Computed values

Q: What does harmonic transition-state theory on optB88-vdW//rev-vdW-DF2 give for loss of one Cl atom from adsorbed SiClF to the surface, forming SiF* and Cl*, on Si-terminated MoSi₂(112) in the tetragonal phase (remark: the same calculation in rev-vdW-DF2 missed its lab check on barriers; the surface itself rearranges)?
A: The lg(k_rev/s⁻¹) at 300 °C, site-normalised, unit coverages is 8.4.

Q: What does harmonic transition-state theory on rev-vdW-DF2 give for the dissociation step *RuH₂(PF₃)₂ → *RuH₂(PF₃) + *PF₃ on the (0001) facet of Ru (remark: this method missed its lab check on barriers; an earlier saddle may be higher)?
A: The lg(k_rev/s⁻¹) at 300 °C, site-normalised, unit coverages is 8.1.

Q: What does harmonic transition-state theory on r2SCAN+rVV10//rev-vdW-DF2 give for the reaction CH3O* → CH3* + O* on Si-terminated TaSi2(10-12) (remark: the same calculation in rev-vdW-DF2 missed its lab check on barriers; the surface itself rearranges; a structure isn't fully relaxed)?
A: The lg(k_rev/s⁻¹) at 300 °C, site-normalised, unit coverages is -9.7.

Task: estimate the harmonic transition-state theory on RPBE//rev-vdW-DF2 result for *SiF(CH₃)₃ → *Si(CH₃)₃ + *F over Mo(110).
Answer: lg(k_rev/s⁻¹) at 300 °C, site-normalised, unit coverages 3.1 and log10 γ at 300 °C, γ = reaction probability per gas-surface collision -16.1

Q: What does harmonic transition-state theory on r2SCAN+rVV10//rev-vdW-DF2 give for the reaction RuCl3* → RuCl2* + Cl* on Al-terminated RuAl(100) (remark: the same calculation in rev-vdW-DF2 missed its lab check on barriers)?
A: The lg(k_rev/s⁻¹) at 300 °C, site-normalised, unit coverages is 7.0.

Task: estimate the harmonic transition-state theory on RPBE//rev-vdW-DF2 result for the ALD surface step Co(CH₃CH(CH₂)NC(CH₃)NCH(CH₃)CH₃)* → Co* + CH₃CH(CH₂)NC(CH₃)NCH(CH₃)CH₃* on the Al/Co-terminated CoAl(110) slab (remark: may include the slab's own magnetism; the program warned about an electronic state; the barrier may be far too high, as the path may not begin at the reactant's lowest pose; DFT didn't follow the whole path).
Answer: lg(k_rev/s⁻¹) at 300 °C, site-normalised, unit coverages 5.6

Q: What does harmonic transition-state theory on rev-vdW-DF2 give for the splitting of surface-bound SiH₂SiH₂ into 2 surface-bound SiH₂ fragments on silicon-terminated CoSi₂(111) (remark: this method missed its lab check on barriers; no saddle was found on the path)?
A: The lg(k_rev/s⁻¹) at 300 °C, site-normalised, unit coverages is 12.4.

Task: estimate the harmonic transition-state theory on RPBE//rev-vdW-DF2 result for the reaction IrCl₃* + Zn* → IrCl₂* + ZnCl* on the Ir(111) surface (remark: a bond is so stretched that an adsorbate may be little more than its pieces; the saddle is only one stage's, and another may be higher; DFT didn't follow the whole path).
Answer: lg(k_rev/s⁻¹) at 300 °C, site-normalised, unit coverages 1.5

Task: estimate the harmonic transition-state theory on r2SCAN+rVV10//rev-vdW-DF2 result for the reaction of Al(CH₃CH(CH₂)CH₃)3Cl* with Ta(CH₃)₃Cl* to form Al(CH₃CH(CH₂)CH₃)2Cl* and Ta(CH₃CH(CH₂)CH₃)(CH₃)₃Cl* on aluminum-terminated Al₃Ta(110) (remark: the same calculation in rev-vdW-DF2 missed its lab check on barriers; a pose with a barely broken bond is lower).
Answer: lg(k_rev/s⁻¹) at 300 °C, site-normalised, unit coverages -4.7

Task: estimate the harmonic transition-state theory on RPBE//rev-vdW-DF2 result for *SiClF₃ → *SiClF₂ + *F on the Ni/Si-terminated NiSi(111) facet (remark: the saddle is mainly another motion than the bond's breaking).
Answer: lg(k_rev/s⁻¹) at 300 °C, site-normalised, unit coverages -4.0 and log10 γ at 300 °C, γ = reaction probability per gas-surface collision -13.3

Q: What does harmonic transition-state theory on rev-vdW-DF2 give for the dissociation of adsorbed SiClN(CH₃)₂ into adsorbed N(CH₃)₂ and SiCl on the Si-terminated C54 TiSi₂(111) surface (remark: this method missed its lab check on barriers; a lower minimum than the products' lies just after the saddle)?
A: The lg(k_rev/s⁻¹) at 300 °C, site-normalised, unit coverages is 9.3.

Task: estimate the harmonic transition-state theory on RPBE//rev-vdW-DF2 result for *SiH₂Cl₂ → *SiHCl₂ + *H over Rh(111) (remark: it probably has a faster way to split; no saddle was found on the path; a reactant or product has no intact minimum).
Answer: lg(k_rev/s⁻¹) at 300 °C, site-normalised, unit coverages 2.8